First-principles data

compound  symmetry  system  method  remark  result
Ti2ZnSn  I-4m2, #119  -  r²SCAN  -  resistivity at 300 K 55.1 μΩ cm
AuAlS2  R-3m, #166  -  GGA-PBEsol  without LO-TO splitting  top optical phonon 473 cm⁻¹
Ga3P2As  C222, #21  -  PBEsol+D3  -  calculated band gap 1.29 eV
zirconium disulfide (ZrS2)  R-3m, #166  -  DFT-LDA  -  calculated smallest direct gap 1.204 eV
YAgCuSi2  I-4m2  -  PET-OMAD-S (machine-learned potential)  -  lowest optical phonon at the zone centre (negative if imaginary) 106.8 cm⁻¹
δ-Sb2Te  -  +3% biaxial strain in the (0001) plane, other dimensions held  DFT-LDA  -  calculated band gap 0.00 eV
La2Zn3NiAl2  P3m1  -  r²SCAN  -  density 5.865 g/cm³; mean distance to the nearest neighbour 2.651 Å; lattice constant a 4.312 Å; lattice constant c 10.31 Å; mean distance from the Zn site to its 10 nearest neighbours 2.885 Å
BiHBr2  P6_3/mmc, #194  -  HSE06+D3  -  calculated smallest direct gap 1.478 eV
O  P42/mnm  -  HSE06+D3  doubtful: two programs disagree under rVV10  lowest optical phonon at the zone centre (negative if imaginary) -37.16 cm⁻¹
Zr2Nb2CN3  P4mm, #99  -  BLYP  -  density of states within about 0.2 eV of the Fermi level 0.360 states/eV per atom
PbO2  I41/amd  -  DFT-LDA  -  lowest optical phonon at the zone centre (negative if imaginary) 58.14 cm⁻¹
Ta4GeSiN2  P-6m2, #187  on the lattice of V4GeSiN2  HISS+SOC  -  density of states within about 0.2 eV of the Fermi level 0.419 states/eV per atom